First-principles data

triclinic InRbBr₆ [P1, no. 1]; PBEsol; V/N 39.1 Å3/atom